Computed values

AgSH (No. 39) / r2SCAN+rVV10 / electron band mass 0.49 m0
C28H34N8O4Se2 (No. 2) / r2SCAN+rVV10 / electron band mass 12.00 m0
K2Ge2Se5 (No. 11) / r2SCAN+rVV10 / electron band mass 0.59 m0
NaSc(HPO4)2 (No. 9) / DFT (r2SCAN) / electron band mass 33.00 m0
VHCl4 (C2/c) / r2SCAN+U+rVV10 / electron band mass 13.00 m0
CsKHfSe3 (C2/c) / r2SCAN+rVV10 / electron band mass 1.60 m0
V4O3F5 (Cm) / r2SCAN+U / electron band mass 1.90 m0
C10H8Cl2O4 (No. 2) / r2SCAN+rVV10 / electron band mass 12.00 m0
RbNaSr2Br6 (No. 146) / r2SCAN+rVV10 / electron band mass 0.38 m0
Ba5Ga2Se8 (No. 64) / r2SCAN+rVV10 / electron band mass 0.59 m0
Cs2PoI6 (No. 225) / r2SCAN+rVV10 / electron band mass 0.30 m0
Rb2AgInF6 (No. 225) / DFT (r2SCAN) / electron band mass 0.48 m0
Nb2VO6 (No. 136) / r2SCAN+U / electron band mass 2.30 m0
C17H13NO5 (No. 2) / r2SCAN+rVV10 / electron band mass 19.00 m0
C21H16OS (No. 2) / r2SCAN+rVV10 / electron band mass 4.90 m0
Sr2Sb2S5 (No. 46) / r2SCAN+rVV10 / electron band mass 0.25 m0
Rb2Li2PuTe4 (C2/m) / r2SCAN+rVV10 / electron band mass 6.10 m0
Rb2UF6 (Immm) / r2SCAN+U / electron band mass 39.00 m0
Mn3SnO8 (P63mc) / r2SCAN+U / electron band mass 1.40 m0
InHfRuO6 (No. 102) / DFT (r2SCAN) / electron band mass 1.60 m0
ThPa2O7 (No. 166) / DFT (r2SCAN) / electron band mass 7.40 m0
NaSb2 (No. 12) / r2SCAN+rVV10 / electron band mass 0.16 m0
triclinic Sn2P2O7 / DFT (r2SCAN) / electron band mass 0.88 m0
LuAg(CO3)2 (No. 15) / DFT (r2SCAN) / electron band mass 0.80 m0